DFT results

PBEsol on rescaled r2SCAN geometries gives interstitial iodine (I_i) in orthorhombic rhodium silicide in Pnma (minimum-energy position, for HI decomposing to dissolved I and free H2) (remark: not checked against measurements; the lowest interstitial has a host atom off its site, which may take a high barrier to reach; the small cell strains the interstitial, raising its energy) an energy of solution ΔE_sol (ZPE not included) of 5.91 eV and an energy of solution corrected for zero-point vibrations using r2SCAN frequencies of 5.93 eV.
BEEF-vdW on rev-vdW-DF2 geometries gives an ordered monolayer of the sulfonic acid C10H5F17O3S (R-SO3H → RSO3* + H*, R = 1H,1H,2H,2H-perfluorodecyl, H* on a surface anion) on bare α-Al2O3(1-102) (2.05 molecules per nm², 1 per cell) (remark: this kind of calculation missed its lab check; such changes were mostly too negative) a work function change upon coating (vacuum level shift, no band bending) of 0.12 eV.
HSE06 on r2SCAN geometries predicts that an O atom (bonded to 1 Ga and 2 Zn; to 1 Ga and 3 Zn without the defect; 1.54 Å from the defect) at interstitial H (charge -1; as a hydroxyl; nearest metals Ga at 2.2 Å, Ga at 2.5 Å, Zn at 2.6 Å, Zn at 2.6 Å and Zn at 2.9 Å) in amorphous Ga-Zn oxide (Ga:Zn = 1:5) (remark: such values missed their lab check; a learned potential made the glass; it may ionize in a larger cell; metals trap two of the electrons, and in HSE06 such forms are almost never as stable as charge +1) has a ¹⁷O quadrupole coupling C_Q (eQV_zz/h) of -3.65 MHz.
hybrid DFT (HSE06) predicts that an O vacancy with added 2 H near the interface of amorphous La2O3 on amorphous SiO2 (6.0 Å into the amorphous SiO2 from interface 1) (remark: one site in one model; the passivant doesn't stay bonded at the defect; not checked against measurements) has an Eb relative to 2 free H atoms (positive if bound), at fixed charge q = +2 of 6.52 eV.